Simulation summary

Compound	Symmetry	System	Method	Result
monoclinic Zr3Si2GeN8	Cm, monoclinic	at 10 gigapascals	evGW0@r2SCAN	computed E_gap 1.28 eV
monoclinic LaInCl6	C2/c, monoclinic	in the YInCl6 lattice	rev-vdW-DF2	effective mass of electrons 0.82 m_e